DFT results

formula  space group  system  theory  result
HfMoZr4N6  Pm  -  rVV10  calculated electronic band gap 0.00 eV
KCdCO₃H  P-6m2  -  DFT-PBEsol  E_form -1.25 eV/atom
Y₂Sc₂O  P4/mmm  pressure: 4 GPa  LAK  average DOS within approximately ±0.2 eV of the Fermi level 0.927 states/eV per atom
ordered ZnSe₀.₅S₀.₅  P-4m2  -  DFT-HSE06  calculated electronic band gap 2.68 eV